{"formula": "chromium selenide bromide (CrSeBr)", "sg": "P3m1", "case": "neutral missing selenium atom, 27-atom simulation cell", "xc": "rVV10", "net spin moment of the cell [μB]": 29, "largest spin moment on one atom [μB]": 3.338}
{"formula": "K₂MgGeS₄(100) surface", "sg": "C2", "case": "3.5-Å-thick slab", "xc": "DFT-HSE06", "ionization energy [eV]": 6.16}